DFT results

compound; symmetry; case; functional; remark; result
Ga2NSc6 (111) surface; Fm-3m; 20.1 Å slab; r2SCAN; -; "mean distance to the closest neighbouring atom 2.366 angstrom; film thickness t from the outermost nuclear positions 17.87 angstrom; closest atom–atom distance 2.150 angstrom"
As2Pd8Pt (110) surface; C2/m; 11.5 Å slab; r2SCAN; -; "mean distance to the closest neighbouring atom 2.460 angstrom; film thickness t from the outermost nuclear positions 11.07 angstrom; closest atom–atom distance 2.395 angstrom"
LaNi2GeN; Cmcm; (100) surface, 3.7 Å film; r2SCAN; -; "mean distance to the closest neighbouring atom 2.002 angstrom; film thickness t from the outermost nuclear positions 2.361 angstrom; closest atom–atom distance 1.794 angstrom"
MgTe2Zn (010) surface; Pna2_1; 13.3 Å slab; HSE06; -; "mean distance to the closest neighbouring atom 2.661 angstrom; film thickness t from the outermost nuclear positions 11.64 angstrom; closest atom–atom distance 2.571 angstrom"
B2ErFe2 (100) surface; I4/mmm; 3.6 Å slab; PBEsol; -; "mean distance to the closest neighbouring atom 1.991 angstrom; film thickness t from the outermost nuclear positions 2.793 angstrom; closest atom–atom distance 1.695 angstrom"
Cs2PdS2; Cmc21; (100) surface, 3.7 Å film; r2SCAN; -; "mean distance to the closest neighbouring atom 2.673 angstrom; film thickness t from the outermost nuclear positions 2.817 angstrom; closest atom–atom distance 2.169 angstrom"
Ba2Li2S5Zr (010) surface; C2/m; 6.0 Å slab; HSE06; -; "mean distance to the closest neighbouring atom 2.469 angstrom; film thickness t from the outermost nuclear positions 5.141 angstrom; closest atom–atom distance 2.250 angstrom"
Br5InTl4 (110) surface; I4/m; 7.3 Å slab; HSE06; -; "mean distance to the closest neighbouring atom 3.130 angstrom; film thickness t from the outermost nuclear positions 5.662 angstrom; closest atom–atom distance 3.103 angstrom"
CuS2Y (100) surface; Pnma; 13.3 Å slab; HSE06; -; "mean distance to the closest neighbouring atom 2.389 angstrom; film thickness t from the outermost nuclear positions 12.31 angstrom; closest atom–atom distance 2.284 angstrom"
Sr2Ir2Si; C2/c; (010) surface, 9.2 Å film; r2SCAN; -; "mean distance to the closest neighbouring atom 2.617 angstrom; film thickness t from the outermost nuclear positions 8.709 angstrom; closest atom–atom distance 2.293 angstrom"
GeO6Si2 (010) surface; C2/c; 11.1 Å slab; r2SCAN; -; "mean distance to the closest neighbouring atom 1.616 angstrom; film thickness t from the outermost nuclear positions 11.07 angstrom; closest atom–atom distance 1.481 angstrom"
Ga5PdRh4 (101) surface; P4/mmm; 11.6 Å slab; PBEsol; -; "mean distance to the closest neighbouring atom 2.534 angstrom; film thickness t from the outermost nuclear positions 10.84 angstrom; closest atom–atom distance 2.436 angstrom"
FeNb2O6 (001) surface; C2/m; 6.0 Å slab; HSE06; -; "mean distance to the closest neighbouring atom 1.840 angstrom; film thickness t from the outermost nuclear positions 5.851 angstrom; closest atom–atom distance 1.764 angstrom"
Ru7Co; P-6m2; (11-20) surface, 6.7 Å film; PBEsol; -; "mean distance to the closest neighbouring atom 2.523 angstrom; film thickness t from the outermost nuclear positions 5.178 angstrom; closest atom–atom distance 2.381 angstrom"
InPt4Sc3 (10-10) surface; R-3m; 6.6 Å slab; r2SCAN; -; "mean distance to the closest neighbouring atom 2.682 angstrom; film thickness t from the outermost nuclear positions 5.346 angstrom; closest atom–atom distance 2.557 angstrom"
CrRu3 (100) surface; Imm2; 4.0 Å slab; r2SCAN; -; mean distance to the closest neighbouring atom 2.407 angstrom
Au2Ni (001) surface; C2/m; 13.4 Å slab; PBEsol; -; "mean distance to the closest neighbouring atom 2.554 angstrom; film thickness t from the outermost nuclear positions 11.95 angstrom; closest atom–atom distance 2.436 angstrom"
AsBa2GaPd6 (11-20) surface; R-3m; 9.9 Å slab; r2SCAN; -; "mean distance to the closest neighbouring atom 2.610 angstrom; film thickness t from the outermost nuclear positions 9.093 angstrom; closest atom–atom distance 2.414 angstrom"
Al3CuNi (11-20) surface; R3m; 4.2 Å slab; r2SCAN; -; "mean distance to the closest neighbouring atom 2.459 angstrom; film thickness t from the outermost nuclear positions 2.891 angstrom; closest atom–atom distance 2.373 angstrom"
Mn2NPY (100) surface; Cmcm; 3.6 Å slab; r2SCAN; -; "mean distance to the closest neighbouring atom 2.124 angstrom; film thickness t from the outermost nuclear positions 2.587 angstrom; closest atom–atom distance 1.988 angstrom"
Ga2Sr5 (001) surface; C2/c; 8.1 Å slab; r2SCAN; -; "mean distance to the closest neighbouring atom 3.200 angstrom; film thickness t from the outermost nuclear positions 6.773 angstrom; closest atom–atom distance 3.048 angstrom"
Ga2S2Te; R-3m; sheet, 1 layer; r2SCAN+D3(BJ); -; "mean distance to the closest neighbouring atom 2.484 angstrom; distance between the outermost atomic planes 6.320 angstrom; unit-cell parameter a 3.642 angstrom"
B-O5Ta2 (001) surface; C2/c; 13.4 Å slab; PBEsol; -; "mean distance to the closest neighbouring atom 1.880 angstrom; film thickness t from the outermost nuclear positions 14.60 angstrom; closest atom–atom distance 1.743 angstrom"
PdAu4Ag4; I4/mmm; (001) surface, 4.0 Å film; r2SCAN; -; "mean distance to the closest neighbouring atom 2.801 angstrom; film thickness t from the outermost nuclear positions 2.045 angstrom; closest atom–atom distance 2.766 angstrom"
Mg5Pd (110) surface; P4/mmm; 9.1 Å slab; r2SCAN; -; "mean distance to the closest neighbouring atom 2.890 angstrom; film thickness t from the outermost nuclear positions 6.893 angstrom; closest atom–atom distance 2.609 angstrom"
SbY2; -; (001)-oriented film, approx. thickness 8 Å, Lu instead of the outermost Y; PBEsol; -; "mean distance to the closest neighbouring atom 3.126 angstrom; distance between the outermost atomic planes 5.267 angstrom; minimum distance d_min from a substitution site to any atom in the rest of the slab 3.128 angstrom"
Cd4Te5Zn (010) surface; Cm; 6.8 Å slab; HSE06; -; "mean distance to the closest neighbouring atom 2.729 angstrom; film thickness t from the outermost nuclear positions 5.002 angstrom; closest atom–atom distance 2.599 angstrom"
Ga5NP4 (100) surface; Imm2; 7.4 Å slab; r2SCAN; -; "mean distance to the closest neighbouring atom 2.163 angstrom; film thickness t from the outermost nuclear positions 6.218 angstrom; closest atom–atom distance 1.867 angstrom"
In2O7V2 (110) surface; C2/m; 15.4 Å slab; PBEsol; -; "mean distance to the closest neighbouring atom 1.812 angstrom; film thickness t from the outermost nuclear positions 14.98 angstrom; closest atom–atom distance 1.643 angstrom"
CaNiSi3 (100) surface; I4mm; 8.1 Å slab; r2SCAN; -; "mean distance to the closest neighbouring atom 2.411 angstrom; film thickness t from the outermost nuclear positions 6.251 angstrom; closest atom–atom distance 2.201 angstrom"
Ga2AlBAs4; R3m; (11-20) surface, 7.7 Å film; HSE06; -; "mean distance to the closest neighbouring atom 2.288 angstrom; film thickness t from the outermost nuclear positions 6.615 angstrom; closest atom–atom distance 2.030 angstrom"
Cr8Ru (110) surface; I4/mmm; 6.0 Å slab; PBEsol; doubtful; "mean distance to the closest neighbouring atom 2.413 angstrom; film thickness t from the outermost nuclear positions 4.179 angstrom; closest atom–atom distance 2.390 angstrom"